Computed values

| Compound | Symmetry | Method | Result |
|---|---|---|---|
| monoclinic Bi3Al3Cd2ZnTe3 | Cm, No. 8 | TASK | effective mass of electrons 0.07 m0 |
| tetragonal ScLi2BO4 | I-4, No. 82 | PBEsol | atomic volume 9.6 Å^3/atom |